DFT results

[PBEsol] ordered Sn0.1Ge0.3Si0.6 (R3m), -1.2% isotropic strain within the (0001) plane: calculated band gap = 0.00 eV
[optB88-vdW] Zr2TaS6 (P-3m1): calculated band gap = 0.00 eV